| Compound | Symmetry | Case | Functional | Remark | Electron effective mass m* [m₀] |
|---|---|---|---|---|---|
| Ba₄Mg₄As₃PO₂ | No. 38 | - | PBEsol | doubtful: the gap is so narrow that the bands may be inverted | 0.13 |
| AgSeSTaO₇ | No. 40 | - | r²SCAN+D3(BJ) | doubtful | 1.40 |
| spinel ZnGa₂O₄ | No. 227 | - | HSE06 | - | 0.27 |
| SnSi₃Ge₄C₈ | No. 42 | - | r²SCAN | - | 0.37 |
| Rb2PdH4 | I4/mmm | - | PBEsol | - | 0.83 |
| W₃Se₅S | No. 8 | - | TASK | doubtful | 0.75 |
| Cs₂PtBi₂ | No. 63 | - | vdW-DF-C09 | - | 0.25 |
| BaMgBiH | P3m1 | - | LDA | - | 0.25 |
| ScSbSe₂Te | No. 8 | nanosheet, 2 ML | r²SCAN+D3(BJ) | doubtful: the gap is so narrow that the bands may be inverted | 0.35 |
| InSbS | No. 12 | - | mTASK | - | 0.27 |
| MgAl₂Te₄ | No. 40 | - | HSE06 | - | 0.21 |
| Hf₂SiGeO₈ | No. 119 | - | LDA | - | 0.60 |